Simulation summary

RbKMn2F6 (space group #121)
functional: TASK
remark: not the ground state
largest on-site spin moment: 4.705 μ_B

BaIrO2 (space group #63)
functional: HSE06
density of electronic states g(E) within roughly 0.4 eV on either side of the Fermi level: 0.273 states/eV per atom

Ca4Ir (space group I41/amd), (001) surface, 6.1 Å film
functional: vdW-DF
work function φ: 1.7 eV

SrPbCdO2Cl2 (space group #8), Se(Cl) (next to 2 Cd and 2 Sr), 1 in 8
functional: r2SCAN+rVV10
M_tot per cell: 1 μ_B
largest on-site spin moment: 0.333 μ_B

Ir3Si7 (space group #229), V(Ir)^{×}, 40-atom cell, Ir-rich
functional: mBEEF
remark: doubtful: it includes the strain energy of another functional's geometry
E_form: 5.7 eV

Ti2Nb2C3N (space group R-3m), (11-20) surface, 7.7 Å film
functional: r2SCAN+SOC
work function φ: 3.6 eV

Rh3Ni2CuAl6 (space group #12)
functional: r2SCAN+rVV10
formation energy: -0.8 eV/atom

FeIr2Rh(100) (space group #139), 3.8 Å film
functional: LDA
net magnetic moment μ: 0.8 μ_B/atom